Calculated properties

WMoSe4 in P-6m2 by r2SCAN meta-GGA → refractive index for light polarized perpendicular to the c axis 3.897, n (E ∥ c) 2.557